Simulation summary

According to M06-SX, InAlPAs in Pmm2 has a calculated E_g of 1.8 eV.
According to HSE06, NaInS2 in R3m, rhombohedral (same cell size and shape as NaScS2) has a calculated E_g of 2.8 eV. In experiments on unstrained NaInS2 (R-3m), the band gap is 2.3 eV.